Simulation summary

Si, Au on a lattice site next to N on a lattice site (Au_{Si}–N_{Si}), charge 0, spin 1, about C3v symmetry, nucleus: Si with 4 Si at 2.35 to 2.36 Å, 5.92 Å from the atom with the most spin, mean of 6 alike
functional: PBEsol on HSE06 geometries
remark: the ground state is unsure; the isotropic part lacks core polarization
A_iso(²⁹Si): -11.4 MHz
A_dip(²⁹Si) (A∥ = A_iso + 2A_dip): -2.09 MHz